{"compound": "interstitial F in amorphous In-Ga-Zn-O with an In:Ga:Zn atomic ratio of 2:2:1", "system": "charge: -1, species: fluoride, F neighbors: In 2.12 Å, In 2.18 Å, In 2.60 Å", "method": "r2SCAN meta-GGA", "remark": "a learned potential made the glass", "highest local vibrational mode frequency of the defect (harmonic, frozen host) [cm-1]": 432, "net charge on that F (Bader partitioning) [e]": -0.80}
{"compound": "amorphous InGaZnO₄ with 6.9 OH/nm²", "system": "reaction O-H* + O-Hf(NMe2)3* → (O)2Hf(NMe2)2* + HNMe2 (later ligand exchange; following O-H* + Hf(NMe2)4 → O-Hf(NMe2)3* + HNMe2; the grafted Hf is bonded to one O and one OH of the surface), surface cell area 1.16 nm²", "method": "r2SCAN+rVV10", "remark": "may be largely strain; one patch of a glass that a learned potential made; other bonds change too", "ZPE contribution to the reaction energy, taken to the separated products [eV]": -0.03}
{"compound": "Si–O bond-breaking reaction in H₂SO₄-assisted aqueous hydrolysis of a low-k organosilicate, modeled by the Si(OSiH₃)₂(CH₃)-OSiH₃ cluster", "system": "3 more waters included explicitly, 1 mol dm⁻³ etchant with its components already associated, proceeds associatively", "method": "ωB97M-V/C-PCM//B3LYP-D4", "remark": "this method missed its lab check; the change with temperature is unreliable", "log10(k_Eyring/s⁻¹) per bond at 80 °C with 1 mol/L pre-associated etchant": -1.1, "log10(k_Eyring/s⁻¹) per bond at 160 °C with 1 mol/L pre-associated etchant": -0.4}
{"compound": "Si0.5Ge0.5(100)-(2×1), with one H on each dimer atom", "system": "C atom (in C2H5; bonded to 2 H and C, and to Si of the surface) of reacted AlEt3 (split into C4H10Al (on Ge) and C2H5 (on Si)), coverage 0.82 per nm²", "method": "r2SCAN ΔSCF on r2SCAN+rVV10 geometries", "remark": "its lab check passed, but had no case like this; one random arrangement of the alloy; other products may be lower", "C 1s core-electron binding energy (CEBE) from the adsorbate-free substrate's vacuum level on a scale anchored to one measured line [eV]": 289.48}
{"compound": "amorphous SiO₂ with 4.1 Si-CH₃ groups/nm²", "system": "N atom (in a molecule with no bond to the surface; bonded to 2 C) of intact adsorbed 1,2,4-triazole, coverage = 0.69/nm2", "method": "PBEsol ΔSCF on r2SCAN+rVV10 geometries", "remark": "its lab check passed, but had no case like this; one small patch, and a learned potential made the glass", "N 1s core-electron binding energy (CEBE) from the adsorbate-free substrate's vacuum level on a scale anchored to one measured line [eV]": 403.45}
{"compound": "CCHCCHCO on the (0001) surface of cobalt", "method": "optB88-vdW//rev-vdW-DF2", "remark": "the same calculation in rev-vdW-DF2 missed its lab check", "ΔEf (vs. CH₄(g), H₂O(g), H₂(g)) [eV]": 6.29}
{"compound": "clean (110)-oriented InP surface", "system": "Hf atom (in Cl3Hf; bonded to 3 Cl, and to P of the surface) of the adsorbed product of the step HfCl4 → HfCl3* + Cl*, coverage = 0.68/nm2", "method": "r2SCAN ΔSCF on r2SCAN+rVV10 geometries", "remark": "its lab check passed, but had no case like this; its calibration, in a metal, may not carry over; the product may have lower forms; less sure, as electrons probably drifted into a level that the hole pulls down; less sure for a transition metal in a compound", "Hf 4f7/2 core-electron binding energy (CEBE) from the adsorbate-free substrate's vacuum level on a scale anchored to one measured line [eV]": 22.13}
{"compound": "P at the (11-22)[1-100] symmetric tilt grain boundary in hcp Ru", "system": "substituting for Ru, 4.23 solute atoms per nm²", "method": "PBEsol + Landauer transport", "remark": "the same calculation in r2SCAN missed its lab check on pure metals' clean boundaries; may not be converged", "solute-induced increase in specific grain boundary resistance [fΩ m²]": 0.344, "area-normalized resistance [fΩ m²]": 0.737, "average probability of electron reflection [%]": 55.2, "conductance per area from the Landauer formula [×10¹⁵ S/m²]": 0.7482}
{"compound": "aminated monoclinic HfO₂(001) (bridging NH₂: 3.8 nm⁻², bridging OH: 3.8 nm⁻²)", "system": "Hf atom (in C6H18HfN3; bonded to 3 N, and to N and 2 O of the surface) of the adsorbed product of the step N-H* + Hf(NMe2)4 → N-Hf(NMe2)3* + HNMe2, coverage = 0.95/nm2", "method": "r2SCAN+rVV10", "remark": "the surface is metastable, as it has a lower form; the product may have lower forms", "smallest bond length d(Hf–N) [Å]": 2.05, "maximum Hf–N bond length [Å]": 2.27, "d(Hf–N_surf) [Å]": 2.10, "shortest adsorbate–surface Hf–O distance [Å]": 2.23, "distance from Hf to the farthest surface O atom bonded to it [Å]": 2.50, "height along the surface normal, measured from the adsorbate-free slab's topmost heavy atom [Å]": 1.2}
{"compound": "formation of the CO⁺/Co(SiH₃)(CO)₂⁻ ion pair in electron collisions with free Co(SiH₃)(CO)₃ molecules", "method": "ωB97M-V//ωB97X-D3(BJ)", "remark": "not checked against measurements; the double hybrid and the other functionals disagree", "Eth (thermochemical, 0 K) [eV]": 13.60}
{"compound": "amorphous HfO₂ layer between (001)-oriented TiN electrodes with an additional 5.2 oxygen atoms per square nanometre", "system": "N atom (bonded to 4 Ti at 1.98 to 2.07 Å; 2.2 Å from the defect's centre; in the electrode's outer plane) at a Ti vacancy (in the electrode's outer plane) in a stack", "method": "LAK ΔSCF on r2SCAN geometries", "remark": "atoms' shifts narrowly missed their lab check; one small model of the interface; the stack has a lower, rebuilt form; atoms move off their sites", "N 1s CLS vs. the same atom with the defect absent [eV]": -0.49}
{"compound": "Si(111) surface with each topmost Si atom bonded to one H atom", "system": "etch step (*Si)3SiH + F(g) → (*Si)3Si• + HF(g) (F• taking H), 1.15 nm² supercell", "method": "HSE06-D3(BJ)//r2SCAN+rVV10 with a ωB97M-V cluster correction", "remark": "r2SCAN+rVV10 missed its lab check on barriers; a lower path may exist; no saddle was found; semilocal DFT tends to lower or remove radicals' barriers", "maximum energy increase from any state to any later state along the reaction path, counting desorption [eV]": 0.11}